DFT results

Calculations on Sb_Sn-N_O in rutile SnO2 (P42/mnm) (charge +1, spin 1/2, about Cs symmetry, nucleus: Sb with 5 O at 1.98 to 2.01 Å and 1 N at 2.07 Å, part of the defect, 2.07 Å from the atom with the most spin) with DD-PBE0 on HSE06 geometries yield a quadrupole coupling eQVzz/h of ¹²¹Sb of 125 MHz and a net spin on the atom (in its Voronoi cell) of -0.006 electrons.